First-principles data

DFT-HSE06 gives In₄SnS₈ (stannum indium sulfide) (R3m, No. 160) a magnetic moment per atom of 0.00 Bohr magnetons per atom.

DFT-r2SCAN gives EuMoO₄Br (C2/m, No. 12) a formation energy from the elements of -2.42 eV/atom.

r2SCAN+rVV10 gives tetragonal PdBi₂ a magnetic moment per atom of 0.00 Bohr magnetons per atom.

r2SCAN+U predicts that Li₂CoGeO₄ (Pmn2₁, No. 31) has a volumetric mass density of 4.04 g/cm³ and a ΔE vs. competing phases of -28 meV per atom.

r2SCAN+U predicts that RbCrCl₃ (C2/c, No. 15) has a magnetic moment per atom of 0.00 Bohr magnetons per atom.

r2SCAN+rVV10 predicts that BeP₂O₅F₂ (C2/c, No. 15) has a formation energy from the elements of -2.66 eV/atom.

DFT-r2SCAN gives Cs₂GeSi (P-42m, No. 111) a magnetic moment per atom of 0.00 Bohr magnetons per atom.

DFT-PBE gives CsEuCl₃ (cesium europium chloride) (Pnma, No. 62) a volumetric mass density of 3.62 g/cm³, a ΔE vs. competing phases of -17 meV per atom and an atomization energy per atom of 3.68 eV/atom.

r2SCAN+U gives Fe₃CrO₆ (C2, No. 5) a mean atomic volume of 11.0 Å^3/atom.

DFT-HSE06 predicts that AgBiCl6 (R-3) has a computed band-gap energy of 0.21 eV.

DFT-r2SCAN gives Li₂Ag₂SiTe₄ (Ccce, No. 68) a mean atomic volume of 29.5 Å^3/atom.

r2SCAN+rVV10 predicts that KBe₁₃ (Fm-3c, No. 226) has a magnetic moment per atom of 0.00 Bohr magnetons per atom.